Simulation summary

## In₃AlSbAs₃ (space group Pm, no. 6)
rev-vdW-DF2 results
remark: doubtful: it includes the strain energy of another functional's geometry
excess enthalpy over a mechanical mixture of Pmm2 In₃AlAs₄ and Pmm2 In₃AlSb₄: 12.87 meV/atom